crystal  space group  theory  electron effective mass [m0]
tetragonal AuAlSnS$_{4}$  I$\bar{4}$  optB86b-vdW  0.19